Calculations on Fe11O12 in P-1 with r2SCAN+U yield an E_f of -1.5 eV per atom. With r2SCAN, we obtain for Hf9Mo4Co in P63/mmc an E_f of -0.1 eV per atom.